SnGeSe2 (C2/m, #12), uniaxial [0001] strain of +1%; PBEsol; energy difference ΔE with respect to the unstrained lattice: 0.489 meV per atom; σ (uniaxial, tension positive): 0.689 GPa
C8H14O4 (P1, #1), +1% biaxial strain parallel to (010), zero out-of-plane strain; MACE-MPA-0+D3(BJ) (machine-learned potential) (remark: doubtful: it relaxed to a cell whose proportions differ from the given one's by over 8%); energy difference ΔE with respect to the unstrained lattice: 0.216 meV per atom; average of the two in-plane principal stresses (tension taken as positive): 0.378 GPa
Fe5Co5PtNi (Imm2, #44), ε_biax = +0.5% in the (001) plane; EAM (force field); energy difference ΔE with respect to the unstrained lattice: 0.261 meV per atom; average of the two in-plane principal stresses (tension taken as positive): 0.739 GPa
Pb7SnSe8 (Fm-3m, #225), ε_biax = +1% in the (001) plane; GFN1-xTB (tight binding); energy difference ΔE with respect to the unstrained lattice: 4.426 meV per atom; average of the two in-plane principal stresses (tension taken as positive): 2.731 GPa
weberite-type La3NbO7 (Pnma, #62), ε_biax = +1.2% in the (100) plane; PET-OMat-S (machine-learned potential); energy difference ΔE with respect to the unstrained lattice: 2.608 meV per atom; average of the two in-plane principal stresses (tension taken as positive): 2.205 GPa
SrMgZnF6 (P312, #149), +1% biaxial strain parallel to (0001), zero out-of-plane strain; PET-MAD-S 1.6+D3(BJ) (machine-learned potential); energy difference ΔE with respect to the unstrained lattice: 1.554 meV per atom; average of the two in-plane principal stresses (tension taken as positive): 1.760 GPa
Co5Pd2Ni5 (C2/m), -2% biaxial strain in the (010) plane; EAM (force field); energy difference ΔE with respect to the unstrained lattice: 5.441 meV per atom; average of the two in-plane principal stresses (tension taken as positive): -3.909 GPa
FePt2Zn (P4/mmm, #123), ε_biax = -1.2% in the (001) plane; MACE-MPA-0 (machine-learned potential); energy difference ΔE with respect to the unstrained lattice: 3.195 meV per atom; average of the two in-plane principal stresses (tension taken as positive): -3.004 GPa
9R-BaRuO3 (R-3m), +2% biaxial strain in the (0001) plane, other dimensions held; SevenNet-0 (machine-learned potential); energy difference ΔE with respect to the unstrained lattice: 7.720 meV per atom; average of the two in-plane principal stresses (tension taken as positive): 4.087 GPa
RbPbCl3 (R-3), +0.8% biaxial strain in the (11-20) plane; PBEsol; energy difference ΔE with respect to the unstrained lattice: 0.196 meV per atom; average of the two in-plane principal stresses (tension taken as positive): 0.115 GPa
In2GaAlP4 (R3m), +1.6% biaxial strain in the (0001) plane; GFN1-xTB (tight binding); energy difference ΔE with respect to the unstrained lattice: 4.755 meV per atom; average of the two in-plane principal stresses (tension taken as positive): 1.979 GPa
Cd2ZnSSe2 (Cmc2_1, #36), uniaxial [100] strain of -1.2%; Stillinger-Weber (force field); energy difference ΔE with respect to the unstrained lattice: 1.004 meV per atom; σ (uniaxial, tension positive): -1.116 GPa
1T-HfSe2 (P-3m1, #164), uniaxial [0001] strain of -1.5%; LDA; energy difference ΔE with respect to the unstrained lattice: 1.216 meV per atom; σ (uniaxial, tension positive): -0.802 GPa
BaLaMn2S5 (P4/mmm, #123), ε_biax = +1.5% in the (001) plane; PBEsol (remark: doubtful); energy difference ΔE with respect to the unstrained lattice: 4.510 meV per atom
orthorhombic Ta3N5, under +4.5% shear between [001] and [010]; PBEsol; energy difference ΔE with respect to the unstrained lattice: 9.870 meV per atom; σ_shear: 5.512 GPa
BaSrAg2Au2Sn2Se8 (P2, #3), ε_biax = +1% in the (001) plane; r2SCAN; energy difference ΔE with respect to the unstrained lattice: 0.636 meV per atom; average of the two in-plane principal stresses (tension taken as positive): 0.369 GPa
SrAg2GeS2Se2 (P1, #1), -3% biaxial strain parallel to (010), zero out-of-plane strain; PBEsol; energy difference ΔE with respect to the unstrained lattice: 15.79 meV per atom; average of the two in-plane principal stresses (tension taken as positive): -3.728 GPa
Ir2Co5 (R-3m, #166), ε_biax = +2.25% in the (0001) plane; PET-OMat-S (machine-learned potential); energy difference ΔE with respect to the unstrained lattice: 17.73 meV per atom; average of the two in-plane principal stresses (tension taken as positive): 9.811 GPa
Ta3W2Mo3 (Imm2, #44), ε_biax = +0.5% in the (010) plane; PET-MAD-S 1.6 (machine-learned potential); energy difference ΔE with respect to the unstrained lattice: 0.735 meV per atom; average of the two in-plane principal stresses (tension taken as positive): 1.484 GPa
RuCoCuAl (P4mm, #99), under +4.5% shear between [001] and [110]; MACE-MPA-0 (machine-learned potential); energy difference ΔE with respect to the unstrained lattice: 9.879 meV per atom; σ_shear: 5.641 GPa
SnPtS4 (P-4m2), +1% uniaxial strain along [001]; MACE-MPA-0 (machine-learned potential); energy difference ΔE with respect to the unstrained lattice: 0.358 meV per atom; σ (uniaxial, tension positive): 0.512 GPa
CaAs (P-62m), -0.5% uniaxial strain along [0001]; r2SCAN; energy difference ΔE with respect to the unstrained lattice: 0.212 meV per atom; σ (uniaxial, tension positive): -0.479 GPa
PtPdGeSi (Pm, #6), uniaxial [001] strain of +2%; SevenNet-l3i5 (machine-learned potential); energy difference ΔE with respect to the unstrained lattice: 1.389 meV per atom; σ (uniaxial, tension positive): 1.388 GPa
TiIr2Ga (I4/mmm, #139), ε = -3% along [001], all other strain components zero; PET-OMat-S (machine-learned potential); energy difference ΔE with respect to the unstrained lattice: 12.70 meV per atom; σ (uniaxial, tension positive): -9.559 GPa
Ta2Nb2MoP5 (P-6m2), -2.25% uniaxial strain along [11-20], other dimensions held; PET-OMat-S (machine-learned potential); energy difference ΔE with respect to the unstrained lattice: 7.034 meV per atom; σ (uniaxial, tension positive): -6.595 GPa
Sr2Zn3Al5 (P-4m2, #115), ε_biax = -3% in the (110) plane; r2SCAN-L; energy difference ΔE with respect to the unstrained lattice: 15.46 meV per atom; average of the two in-plane principal stresses (tension taken as positive): -3.878 GPa
Ge2Si11C (Imm2, #44), ε_biax = +2.4% in the (100) plane; MACE-MPA-0 (machine-learned potential); energy difference ΔE with respect to the unstrained lattice: 11.67 meV per atom; average of the two in-plane principal stresses (tension taken as positive): 3.947 GPa
InGaP2 (P3m1, #156), ε_biax = -1.5% in the (0001) plane; GFN1-xTB (tight binding); energy difference ΔE with respect to the unstrained lattice: 4.965 meV per atom; average of the two in-plane principal stresses (tension taken as positive): -2.246 GPa
XeC2O4F2 (C2/m, #12), -4.5% biaxial strain parallel to (100), zero out-of-plane strain; rVV10; energy difference ΔE with respect to the unstrained lattice: 7.226 meV per atom; average of the two in-plane principal stresses (tension taken as positive): -1.800 GPa
Ag3AuCd2O8 (P-1, #2), ε_biax = -2.4% in the (010) plane; PET-OMAD-S (machine-learned potential); energy difference ΔE with respect to the unstrained lattice: 7.876 meV per atom; average of the two in-plane principal stresses (tension taken as positive): -4.354 GPa
UReB3 (P6_3/mmc, #194), ε = +2.4% along [11-20], all other strain components zero; MACE-MPA-0 (machine-learned potential); energy difference ΔE with respect to the unstrained lattice: 10.83 meV per atom; σ (uniaxial, tension positive): 12.39 GPa
Ga4In3P5As2 (R3m), -3% biaxial strain in the (0001) plane; PBEsol; energy difference ΔE with respect to the unstrained lattice: 21.07 meV per atom; average of the two in-plane principal stresses (tension taken as positive): -5.010 GPa